First-principles data

tetragonal Ga5 Mg1 Zn1 [P4/mmm, tetragonal] by DFT (r2SCAN) -> Zn 3d electron count per atom (filled states) 9.9, centroid of the occupied Zn 3d PDOS (E_F = 0) -7.92 eV, Ga 4s electron count per atom (filled states) 1.3, centroid of the occupied Ga 4s PDOS (E_F = 0) -5.82 eV, Ga 4p electron count per atom (filled states) 2.2, centroid of the occupied Ga 4p PDOS (E_F = 0) -3.87 eV
tetragonal Li8 N2 Po1 [I41md, tetragonal] by DFT (r2SCAN) -> average electron effective mass 0.28 mₑ
tetragonal Cr1 Ni1 V2 [P4/mmm, tetragonal] by DFT (r2SCAN) -> mean V spin magnetic moment including the spin polarization it induces 1.57 μB, mean Cr spin magnetic moment including the spin polarization it induces 1.54 μB
tetragonal Mg1 Ni2 Zn2 [P4/mbm, tetragonal] by DFT (r2SCAN) -> atomic volume 13.2 Å³ per atom
monoclinic Ag2 Ge1 Hg1 S3 Te1 [Cm, monoclinic] by r²SCAN+rVV10 -> K/μ 3.29, speed of longitudinal sound waves 3.36 km s⁻¹, speed of sound (transverse waves) 1.56 km s⁻¹, average speed of sound 1.76 km s⁻¹, Debye temperature (Θ_D) 181 K, lower limit of lattice thermal conductivity 0.43 W/m·K
tetragonal N2 Po3 Sr6 [I4/mmm, tetragonal] by r²SCAN+rVV10 -> N 2p electron count per atom (filled states) 4.9, DOS-weighted average of E − E_VBM over occupied N 2p states -0.68 eV, Po 6p electron count per atom (filled states) 5.3, DOS-weighted average of E − E_VBM over occupied Po 6p states -2.56 eV
tetragonal Ir2 Mg2 Sr1 [I4/mmm, tetragonal] by DFT (r2SCAN) -> atomic volume 21.1 Å³ per atom
Mg2CrTa2O8 [P-1] by r²SCAN+U -> second-order elastic constant C11 277 GPa, second-order elastic constant C12 99.1 GPa, second-order elastic constant C13 92.3 GPa, second-order elastic constant C22 215 GPa, second-order elastic constant C23 85.5 GPa, second-order elastic constant C33 205 GPa
trigonal F6 Na1 Tl1 W1 [P-31c, trigonal] by r²SCAN+U -> magnetization 0.14 T
trigonal Co3 In1 Ti2 [P-3m1, trigonal] by DFT (r2SCAN) -> titanium 3d density of states at the Fermi energy per eV per titanium atom 0.46, cobalt 3d density of states at the Fermi energy per eV per cobalt atom 0.21, indium 5s density of states at the Fermi energy per eV per indium atom 0.013, indium 5p density of states at the Fermi energy per eV per indium atom 0.29
monoclinic Ru1 Sr1 Zn3 [C2/m, monoclinic] by DFT (r2SCAN) -> 400–700 nm absorption cross section per volume of a sphere in water in the small-particle limit 18 μm²/μm³, 700–1350 nm absorption cross section per volume of a sphere in water in the small-particle limit 5.8 μm²/μm³
monoclinic Au4 In1 Sc1 [C2/m, monoclinic] by DFT (r2SCAN) -> Bader volume averaged over Sc sites 10.2 Å3, Bader volume averaged over Au sites 21.4 Å3, Bader volume averaged over In sites 16.4 Å3
monoclinic Br8 In1 Np1 Pb2 [P2/m, monoclinic] by r²SCAN+U -> Np 6d electron count per atom (filled states) 1.7, Np 5f electron count per atom (filled states) 4.2, DOS-weighted average of E − E_VBM over occupied Np 5f states -0.63 eV, Br 4p electron count per atom (filled states) 5.4, DOS-weighted average of E − E_VBM over occupied Br 4p states -2.57 eV
orthorhombic As1 Sb1 Sn1 [Imm2, orthorhombic] by r²SCAN+rVV10 -> reflectance at 450 nm 73 %, reflectance at 550 nm 72 %, reflectance at 633 nm 73 %, reflectance at 650 nm 73 %
rhombohedral B1 Pt6 Sc2 [R-3m, rhombohedral] by DFT (r2SCAN) -> interband ε_2 averaged over 800–2500 nm 22
defect chalcopyrite manganese gallium sulfide by DFT (r2SCAN) -> spacing between the uppermost valence band and the next one of like spin 0.11 eV